body-centered cubic Sr, substitutional Cs (Cs$_{\mathrm{Sr}}$), 3.12% Cs by GGA-PBE (remark: doubtful: the average over energy may be far from the value at the Fermi level itself, and can even change the other way) → N(E) within ~0.4 eV of E$_F$ 1.058 states/eV per atom
TaWSSe3 [P3m1], Sb substituting for W, 1 in 4 by rVV10 → N(E) within ~0.4 eV of E$_F$ 0.481 states/eV per atom
Ru$_3$Cu [P$\bar{6}$m2], Ag replacing Cu (Ag$_{\mathrm{Cu}}$), 25% Ag by SCAN → N(E) within ~0.4 eV of E$_F$ 0.724 states/eV per atom
TaFe$_2$ [Fd$\bar{3}$m] by GGA-PBE → N(E) within ~0.4 eV of E$_F$ 1.214 states/eV per atom, spin polarization near the Fermi level -11.87 %, maximum local spin moment 1.316 μB
NbWTi2O8 [Cmmm] by GGA-PBEsol → N(E) within ~0.4 eV of E$_F$ 0.496 states/eV per atom
L21 AuAgZn$_2$, neutral Ag vacancy (V$_{\mathrm{Ag}}$), 32-atom cell by GGA-PBE → N(E) within ~0.4 eV of E$_F$ 0.267 states/eV per atom
HfTiVN$_3$ [P3m1], neutral Ti on the Hf site (Ti$_{\mathrm{Hf}}$), 24-atom cell by LDA → N(E) within ~0.4 eV of E$_F$ 0.470 states/eV per atom
ZrTa$_2$C$_3$ [Immm] by GGA-PBEsol → N(E) within ~0.4 eV of E$_F$ 0.287 states/eV per atom, orientationally averaged unscreened plasma frequency 6.689 eV, ρ × λ (directional average) 9.145 10⁻¹⁶ Ω m², energy of mixing ΔE$_{mix}$ (reference states: TaC and ZrC, both in space group Fm$\bar{3}$m) -27.38 meV per atom
TaNbP2 [Cm] by r2SCAN+rVV10 → N(E) within ~0.4 eV of E$_F$ 0.187 states/eV per atom
HgSiN2 [R3m], In substituting for Si, 1 in 7 by GGA-PBEsol (remark: doubtful: the average over energy may be far from the value at the Fermi level itself, and can even change the other way) → N(E) within ~0.4 eV of E$_F$ 0.201 states/eV per atom
InGaNAs [P3m1], under +2.4% of biaxial strain in the (0001) plane (on the ordered crystal's own axes) by GGA-PBEsol → N(E) within ~0.4 eV of E$_F$ 0.279 states/eV per atom
MnFe3 [Cmmm], Co substituting for Mn, 25% Co by LDA (VWN) (remark: doubtful) → N(E) within ~0.4 eV of E$_F$ 1.132 states/eV per atom, spin polarization near the Fermi level 26.89 %, M$_{tot}$ per cell 30.82 μB, maximum local spin moment 2.285 μB
RuCuAl$_4$ [R$\bar{3}$m], neutral Ru on the Cu site (Ru$_{\mathrm{Cu}}$), 24-atom cell by GGA-PBEsol → N(E) within ~0.4 eV of E$_F$ 0.448 states/eV per atom
D019 Fe$_3$Ga [P6$_3$/mmc] by GGA-PBE → N(E) within ~0.4 eV of E$_F$ 0.767 states/eV per atom, spin polarization near the Fermi level -4.40 %, maximum local spin moment 2.091 μB; vs measured: Fe3Ga (Fm-3m): ordered moment = 1.5 μB (for Fe, 298 K, site A)
HfNbO4 [P-4m2], Zr substituting for Hf, 1 in 4 by GGA-PBEsol (remark: doubtful) → N(E) within ~0.4 eV of E$_F$ 0.512 states/eV per atom
Li$_2$Fe$_2$PAs [P4mm], Co replacing Fe (Co$_{\mathrm{Fe}}$), 1 in 8 by GGA-PBE → N(E) within ~0.4 eV of E$_F$ 0.447 states/eV per atom, spin polarization near the Fermi level -12.14 %, M$_{tot}$ per cell 1.034 μB, maximum local spin moment 0.560 μB